1. silicon(IV) sulfide (SiS2) (P21/c, monoclinic), B atom occupying a Si lattice site: HSE06 transition level ε(1+/0) measured from the VBM 0.86 eV, transition level ε(1+/0) measured down from the CBM 3.22 eV, transition level ε(0/1−) measured from the VBM 1.07 eV, transition level ε(0/1−) measured down from the CBM 3.01 eV
2. 4H-carborundum, N-B pair (N(C)–B(C)): HSE06 transition level ε(1+/0) measured from the VBM 0.20 eV, transition level ε(1+/0) measured down from the CBM 2.94 eV
3. ZnBa3ON2 (P4/mmm, tetragonal), C atom occupying an O lattice site: HSE06 (remark: further charges may be stable) transition level ε(0/1−) measured from the VBM 0.57 eV, transition level ε(0/1−) measured down from the CBM 0.72 eV
4. MoAl2O6 (P42/mnm, tetragonal), Sm atom occupying a Mo lattice site: HSE06 (remark: 4f levels left out) transition level ε(2−/3−) measured from the VBM 0.94 eV, transition level ε(2−/3−) measured down from the CBM 1.27 eV
5. SnHfSi2O7 (C2, monoclinic), O vacancy, 4c site (0.14, 0.19, 0.26): HSE06 transition level ε(2+/0) measured from the VBM 1.90 eV, transition level ε(2+/0) measured down from the CBM 2.27 eV, transition level ε(0/1−) measured from the VBM 2.64 eV, transition level ε(0/1−) measured down from the CBM 1.52 eV, transition level ε(1−/2−) measured from the VBM 3.87 eV, transition level ε(1−/2−) measured down from the CBM 0.30 eV
6. ZnTbCsSe3 (Cmcm, orthorhombic), Zn vacancy: r2SCAN+rVV10 with HSE06 band edges (remark: 4f levels left out) transition level ε(2+/0) measured from the VBM 0.26 eV, transition level ε(2+/0) measured down from the CBM 2.73 eV, transition level ε(1−/2−) measured from the VBM 1.05 eV, transition level ε(1−/2−) measured down from the CBM 1.94 eV
7. Bi2Si3O9 (P63/m, hexagonal), Bi self-interstitial: HSE06 (remark: further charges may be stable) transition level ε(3+/2+) measured from the VBM 2.58 eV, transition level ε(3+/2+) measured down from the CBM 2.51 eV, transition level ε(2+/1+) measured from the VBM 3.11 eV, transition level ε(2+/1+) measured down from the CBM 1.98 eV, transition level ε(1+/1−) measured from the VBM 3.69 eV, transition level ε(1+/1−) measured down from the CBM 1.40 eV
8. AgIn3P2Se2 (P-4m2), interstitial H: HSE06 transition level ε(1+/0) measured from the VBM 0.93 eV, transition level ε(1+/0) measured down from the CBM 0.01 eV